DFT results

orthorhombic MnLi5 (space group Cmmm), fixed MnPt5 cell
functional: PBEsol+DMFT
maximum long-time d-shell magnetic moment in the paramagnetic phase: 3.765 μB
instantaneous d-shell moment (maximum over sites): 3.817 μB